A Sb dopant on a Bi site (SbBi) in Bi₃Y₄ in I-43d (1 in every 12 substituted) was studied in DFT-r2SCAN, where its lattice constant a equals 9.363 Å, its mean distance from the doped site to its 8 nearest neighbours equals 3.192 Å and its change in volume per atom equals -0.445 %.
HfPt9Zn2 in P4/mmm was studied in DFT-r2SCAN, where its lattice constant a equals 3.948 Å and its lattice constant c equals 11.71 Å.
A Fe dopant on a Co site (FeCo) in CoNi₄Pd₃ in C2/m (1 in every 4 substituted) was studied in DFT-r2SCAN, where its lattice constant a equals 5.293 Å, its lattice constant b equals 5.295 Å, its lattice constant c equals 7.564 Å, its mean distance from the doped site to its 12 nearest neighbours equals 2.575 Å and its change in volume per atom equals 0.189 %.
S substituting for P (site 1 of 4) in Ga2PAs in Pm (1 in 8) was studied in DFT-r2SCAN, where its lattice constant a equals 6.827 Å, its lattice constant b equals 3.965 Å, its lattice constant c equals 13.04 Å, its mean distance from the doped site to its 4 nearest neighbours equals 2.471 Å and its change in volume per atom equals 1.236 %.